1. HfSc3Ga4Sb4 (I4mm, No. 107): r²SCAN+rVV10 computed VBM–CBM gap 0.00 eV
2. BiInO2S (P4mm, No. 99): BEEF-vdW (remark: doubtful) direction-averaged hole mass mh (harmonic mean) 0.929 m0
3. Bi4S4ICl3 (P3m1, No. 156): HSE06+D3(BJ) C44 10.28 GPa, maximum zone-centre phonon frequency ω_max of the modelled cell 272.9 cm-1, BiSCl–BiSI mixing energy (P3m1 endmembers as reference) 7.187 meV/atom, Poisson's ratio (Voigt–Reuss–Hill average) 0.278
4. Ca4SrO5 (I4/m): rigid-ion Morse (force field) (remark: without LO-TO splitting) highest Γ-point phonon frequency 500 cm-1
5. Sn4Si5Ge (Imm2, No. 44): GFN1-xTB (tight binding) atomic volume 26.1 Å³/atom
6. FeIr5 (Cmmm), -1.2% uniaxial strain along [100]: PBEsol electronic density of states near the Fermi level (within about 0.4 eV) 1.077 states/eV per atom, maximum zone-centre phonon frequency ω_max of the modelled cell 220.1 cm-1, maximum local spin moment 1.944 μ_B, energy relative to the unstrained structure 2.564 meV/atom, uniaxial stress σ (positive in tension) -4.886 GPa
7. FeMo5Ge2 (P-4m2, No. 115): PBEsol Poisson's ratio (Voigt–Reuss–Hill average) 0.306, aggregate compressional wave velocity VP 6.188 km/s, S-wave velocity of the polycrystalline material 3.273 km/s, θD^el 448.7 K
8. GaAlP2 (P-4m2, No. 115), pressurized to 6 GPa: PBEsol+D3(BJ) atomic volume 19.0 Å³/atom
9. CsRbSi2H4 (P1): r²SCAN mean electronic dielectric constant ε∞ 3.276, direction-averaged n(0) 1.810
10. Ag3Y6Al2In (Immm, No. 71): HSE06 computed VBM–CBM gap 0.00 eV
11. Ba2CaS3 (P-3m1, No. 164): r²SCAN density 3.842 g/cc, nearest-neighbor distance averaged over all atoms 3.062 Å, unit-cell edge length a 4.364 Å, c-axis length 10.77 Å, average nearest-neighbor distance at the 6-coordinate S site 3.097 Å
12. Ti2CuGe (P4/mmm, No. 123), in the unit cell of Ti2CuSn: PBEsol electronic density of states near the Fermi level (within about 0.2 eV) 1.021 states/eV per atom, average electron speed at the Fermi level 2.832 10⁵ m/s
13. indium monosulfide (Pnnm, No. 58), -4.5% equibiaxial strain in (010): r²SCAN static relative permittivity 15.8
14. SnSiC (P-3m1, No. 164), uniaxial strain ε = +1.5% along [1-100]: r²SCAN computed VBM–CBM gap 0.00 eV
15. AlO (Imm2): DD-r²SCANH computed Eg (direct) 4.118 eV
16. K3In2Cl5 (I4/mmm, No. 139), in the unit cell of K3In2Br5: r²SCAN nearest-neighbor distance averaged over all atoms 3.301 Å, average nearest-neighbor distance at the 6-coordinate Cl site 3.307 Å
17. Ag2CuAsS4 (I-42m): r²SCAN atomic volume 21.0 Å³/atom
18. rhombohedral graphite (C) (R-3m), -1.2% biaxial strain in the (0001) plane: vdW-DF3-opt2 energy relative to the unstrained structure 10.56 meV/atom, mean in-plane stress σ∥ (positive = tensile) -16.05 GPa
19. 1T-NbTe2 (P-3m1), at 2 GPa: optB88-vdW computed VBM–CBM gap 0.00 eV [experimental value: NbTe2 (C2/m) at ambient pressure: band gap 0 eV (a metal, no gap)]
20. Pt10CuNi (Imm2, No. 44): AM05 (remark: doubtful: it includes the strain energy of another functional's geometry) formation energy from the elements 0.03 eV/atom
21. NiAuIn4 (P4/mmm, No. 123): PBEsol (remark: doubtful: the cell and its end members may not have kept one structure) AuIn2–NiIn2 mixing energy (Fm-3m endmembers as reference) 4.416 meV/atom
22. TiTaNb (P3m1): PET-OMat-S (machine-learned potential) atomic volume 17.9 Å³/atom
23. MgZn3S2Te2 (C2, No. 5), uniaxial strain ε = +0.8% along [100]: HSE06 atomic volume 25.0 Å³/atom
24. Ca3Zn3BiAs2H3 (R3, No. 146): PBEsol minimum optical phonon frequency ω_min at the Γ point (imaginary modes negative) 66.66 cm-1
25. ZnC4H4Se4 (C2, No. 5): r²SCAN (remark: without LO-TO splitting) highest Γ-point phonon frequency 3067 cm-1
26. alpha-VIr: HSEsol minimum optical phonon frequency ω_min at the Γ point (imaginary modes negative) 133.8 cm-1
27. 1T-vanadium disulfide, uniaxial strain ε = +2.4% along [11-20]: r²SCAN+D3(BJ) atomic volume 17.6 Å³/atom
28. Ga2SbBi (I-42d, No. 122), in the unit cell of Al2SbBi: r²SCAN (remark: without LO-TO splitting) highest Γ-point phonon frequency 208 cm-1
29. CaZn4 (I4/mmm, No. 139), in the unit cell of CaAl4: r²SCAN (ρλ)_c 12.02 10⁻¹⁶ Ω m²
30. KLaSn2O6 (C2/m): HSE06 minimum optical phonon frequency ω_min at the Γ point (imaginary modes negative) 15.06 cm-1
31. WMo (P21/m, No. 11): PBEsol+DMFT computed VBM–CBM gap 0.00 eV
32. CaO2 (Immm), at 2.5 GPa: r²SCAN-L computed Eg (direct) 2.518 eV